Simulation summary

crystal & case & functional & remark & result \\
\hline
fluorinated m-HfO$_2$($\bar{1}$11) with 18.3 F/nm² & ligand transfer F* + AlCl(CH3)2 → Cl* + AlF(CH3)2, which hands Cl to a top Hf atom (originally bonded to 5 F and 3 O; already with 1 Cl in place of as many F), 1.31 nm² surface cell & HSE06-D3(BJ)//r²SCAN+rVV10 & not checked against measurements; the starting surface has a lower form; the surface is metastable, as it has a lower form & energy of the most strongly bound state found (relative to the separated reactants) -2.04 eV \\
uncovered (0001) face of ruthenium & band of the Mo-O stretch of O bonded to Mo (one mode per cell) at the reacting site after the step MoO2Cl* → MoO2* + Cl* (earlier: MoO2Cl2 dissociates at its bond to Cl), cell area 1.0 nm² & PBEsol & such values missed their lab check in r2SCAN+rVV10; the product may have lower forms & harmonic wavenumber 951 cm-1 \\